additional S atom in a-WSi2, cell-averaged, most favourable site 50 % filled, coexisting with ideal triplet S2 gas
functional: r²SCAN
remark: not checked against measurements; a most stable site has a host atom moved to another place, and a lower one may have been missed; a learned potential made the glass
log10 of the gas pressure in bar at 25 °C: -13.3
log10 of the gas pressure in bar at 100 °C: -8.6
log10 of the gas pressure in bar at 400 °C: -0.3

an extra Br atom in amorphous Ti35Si22N43, mean over cells, most stable site half filled in equilibrium with ideal Br2 gas
functional: PBEsol on rescaled r2SCAN geometries
remark: not checked against measurements; a site's energy may be too low, if the glass itself settled; a most stable site has a host atom moved to another place, and a lower one may have been missed; the glass itself settled at a site, which makes this unsure; a learned potential made the glass
log10 of the gas pressure in bar at 25 °C: -33.4
log10 of the gas pressure in bar at 100 °C: -24.8
log10 of the gas pressure in bar at 400 °C: -9.7